Q: What does optB86b-vdW give for rhombohedral B2 C2 Mg1 (R-3m)?
A: The theoretical density is 2.62 g/cm^3.